First-principles data

Mn2Co4SiB in P4/mmm; DFT (r2SCAN); ΔE_f -0.2 eV per atom
BaAc2O4 in I-42d; DFT (PBE); ΔE_f -3.0 eV per atom
MnAl in Pnma; DFT (r2SCAN); MCIA on the silicon (111) substrate for mismatch up to 2% 193 Å²; misfit strain for the best simple lattice match to Si(111) 7.4 %
inverse Heusler Mn2NiSn; DFT (r2SCAN); misfit strain for the best simple symmetry-preserving match to Co(0001) 2.2 %
Pt2MnAl in I4/mmm; DFT (r2SCAN); ΔE_f -0.9 eV per atom
CoFeO3 in R3c; r2SCAN+U; epitaxial strain on cobalt (0001) at the optimal symmetry-conserving lattice match 0.0 %
SrZn(CO3)2 in P-4n2, species: CO2, start: crystal; DFT (r2SCAN) (remark: the crystal is unstable); ΔE for CO2 release 0.22 eV per molecule
CrVO3 in R3m; r2SCAN+U; highest magnetic moment on any atom 2.61 μ_B; μ_0M 1.12 T; absolute value of the spin polarization at E_F 92 %; energy change from FM to the most stable non-FM ordering 6 meV per magnetic atom